Calculated properties

1. Ni2Ag4Ti2B in I4/mmm, tetragonal: HSE06 ΔH_f 0.26 eV/atom
2. Sn2Co2Ni in P3m1, trigonal: r2SCAN+rVV10 ΔH_f 0.09 eV/atom
3. Cd2Cs4Se3S in Cm, monoclinic: MACE-MPA-0 (machine-learned potential) ΔH_f -1.02 eV/atom
4. AlInMn4 in Cmmm, orthorhombic: PBEsol ΔH_f 0.01 eV/atom
5. Pb4GeCSn2 in R3m: r2SCAN ΔH_f 0.56 eV/atom
6. AlRbPH in P6_3mc, hexagonal: r2SCAN ΔH_f -0.60 eV/atom
7. GaAlN2 in P3m1: PBEsol ΔH_f -1.07 eV/atom
8. GaInPd2Ti2 in P-6m2, hexagonal: optB88-vdW (remark: doubtful: it includes the strain energy of another functional's geometry) ΔH_f -0.50 eV/atom
9. Au4YMg3 in P4/mmm, tetragonal: PET-OMAD-S (machine-learned potential) ΔH_f -0.66 eV/atom
10. Zn2GeO4 (zinc germanate) in I-42m, tetragonal: HSE06 (remark: doubtful: it includes the strain energy of another functional's geometry) ΔH_f -1.65 eV/atom
11. Al2ZnTa in I-4m2, tetragonal: HSE06 ΔH_f -0.22 eV/atom
12. Lu2Ba3S6 in I4/mmm, tetragonal: vdW-DF2 ΔH_f -2.49 eV/atom
13. IrRbS2 in P-3m1, trigonal: r2SCAN ΔH_f -0.84 eV/atom
14. V5Ir in Cmmm: HSE06 ΔH_f -0.46 eV/atom
15. LaMn2AlGaGe in P4mm: r2SCAN (remark: doubtful: it relaxed to a cell whose proportions differ from the given one's by over 8%) ΔH_f -0.28 eV/atom
16. Li2TlGaSe4 in I-4: PET-OMAD-S+D3(BJ) (machine-learned potential) ΔH_f -0.70 eV/atom
17. AlCuRh2 in Fm-3m, cubic: r2SCAN ΔH_f -0.57 eV/atom
18. MoTi3Ge2 in P4/mmm, tetragonal: PBEsol ΔH_f -0.47 eV/atom
19. Mo2ZrHfN4 in P2/m, monoclinic: rMS-RPBEl (remark: doubtful: it includes the strain energy of another functional's geometry) ΔH_f -0.75 eV/atom
20. CaCdSn3O8 in Cm: r2SCAN ΔH_f -2.00 eV/atom
21. half-Heusler IrZrSb: PBEsol ΔH_f -0.98 eV/atom
22. Sn3TeSe8 in R-3m, rhombohedral: HSE06 (remark: doubtful: it includes the strain energy of another functional's geometry) ΔH_f -0.26 eV/atom
23. NaRb5O2Te in P4/mmm, tetragonal: mBEEF ΔH_f -1.15 eV/atom
24. Pb3S2Se in C2/c, monoclinic: PET-OMat-S (machine-learned potential) ΔH_f -0.55 eV/atom
25. MoTaC2 in P63/mmc: RPA@r2SCAN ΔH_f -0.22 eV/atom
26. antiperovskite CuCo3N: r2SCAN ΔH_f 0.03 eV/atom
27. GeBi2Te4 in R-3m, rhombohedral: LDA ΔH_f -0.16 eV/atom [lab value: formation enthalpy -114 kJ/mol]
28. SnIn4Sb in P4/mmm, tetragonal: r2SCAN+SOC ΔH_f 0.08 eV/atom
29. Ni3RuSi8 in Pm-3m, cubic: PBEsol ΔH_f -0.47 eV/atom
30. PtNiSi4 in R-3m: TPSS ΔH_f -0.32 eV/atom
31. GaCuPt2 in Cmmm, orthorhombic: r2SCAN ΔH_f -0.48 eV/atom
32. YIr in P63/mmc: MACE-MPA-0 (machine-learned potential) ΔH_f -0.75 eV/atom [lab value: YIr (phase not stated): formation enthalpy -132 kJ/mol (298 K, high temperature calorimetry)]